First-principles data

With DFT-r2SCAN, we obtain for tetragonal BaRh2Sb2 in P4/nmm an average net Bader charge per Ba atom of 1.27 e, an average net Bader charge per Rh atom of -0.68 e and an average net Bader charge per Sb atom of 0.05 e. With DFT-r2SCAN, we obtain for triclinic Ag2W2O7 in P-1 an average net Bader charge per Ag atom of 0.74 e, an average net Bader charge per W atom of 3.06 e and an average net Bader charge per O atom of -1.08 e. Calculations on orthorhombic U2O(PO4)2 in Cmce with r2SCAN+U yield an average net Bader charge per U atom of 2.76 e, an average net Bader charge per P atom of 3.89 e and an average net Bader charge per O atom of -1.48 e. With DFT-r2SCAN, we obtain for tetragonal Ba4NpN5 in I4 an average net Bader charge per Ba atom of 1.35 e, an average net Bader charge per Np atom of 2.29 e and an average net Bader charge per N atom of -1.54 e. Calculations on monoclinic BiAsSe3 in P21/m with r2SCAN+rVV10 yield an average net Bader charge per Bi atom of 1.13 e, an average net Bader charge per As atom of 0.62 e and an average net Bader charge per Se atom of -0.58 e. Calculations on monoclinic K2Cu3InF12 in C2/m with DFT-r2SCAN yield an average net Bader charge per K atom of 0.93 e, an average net Bader charge per Cu atom of 1.55 e, an average net Bader charge per In atom of 2.19 e and an average net Bader charge per F atom of -0.72 e. Calculations on monoclinic CaZrSiO5 in C2/c with DFT-r2SCAN yield an average net Bader charge per Ca atom of 1.65 e, an average net Bader charge per Zr atom of 2.72 e, an average net Bader charge per Si atom of 3.31 e and an average net Bader charge per O atom of -1.54 e. With DFT-r2SCAN, we obtain for tetragonal CuAl2Se4 in I-42m an average net Bader charge per Cu atom of 0.50 e, an average net Bader charge per Al atom of 2.21 e and an average net Bader charge per Se atom of -1.23 e. Calculations on orthorhombic CaIrGe in Pnma with DFT-r2SCAN yield an average net Bader charge per Ca atom of 1.36 e, an average net Bader charge per Ir atom of -1.30 e and an average net Bader charge per Ge atom of -0.06 e. With r2SCAN+U, we obtain for triclinic Sr2Cu2CoO7 in P1 an average net Bader charge per Sr atom of 1.62 e, an average net Bader charge per Cu atom of 1.30 e, an average net Bader charge per Co atom of 1.60 e and an average net Bader charge per O atom of -1.06 e. With r2SCAN+rVV10, we obtain for monoclinic Cs3ScCl6 in C2/c an average net Bader charge per Cs atom of 0.87 e, an average net Bader charge per Sc atom of 2.03 e and an average net Bader charge per Cl atom of -0.77 e. Calculations on SrMnSi4O10 in P4/ncc with r2SCAN+U yield an average net Bader charge per Sr atom of 1.69 e, an average net Bader charge per Mn atom of 1.56 e, an average net Bader charge per Si atom of 3.35 e and an average net Bader charge per O atom of -1.66 e. With r2SCAN+rVV10, we obtain for tetragonal RbTlS2 in I4/mcm an average net Bader charge per Rb atom of 0.81 e, an average net Bader charge per Tl atom of 0.91 e and an average net Bader charge per S atom of -0.86 e. With DFT-r2SCAN, we obtain for monoclinic La3Rh2Au4 in C2/m an average net Bader charge per La atom of 1.54 e, an average net Bader charge per Rh atom of -0.64 e and an average net Bader charge per Au atom of -0.83 e. With r2SCAN+rVV10, we obtain for Ra4TeSe3 in Pmmm an average net Bader charge per Ra atom of 1.46 e, an average net Bader charge per Te atom of -1.42 e and an average net Bader charge per Se atom of -1.48 e. Calculations on monoclinic Ca2Si9B36C in Cm with DFT-r2SCAN yield an average net Bader charge per Ca atom of 1.44 e, an average net Bader charge per Si atom of 1.18 e, an average net Bader charge per B atom of -0.31 e and an average net Bader charge per C atom of -2.41 e.